Calculated properties

According to PBE, paraelectric LN (R-3c) (remark: doubtful: it includes the strain energy of another functional's geometry) has an energy relative to the R-3 structure of 14.25 meV/atom.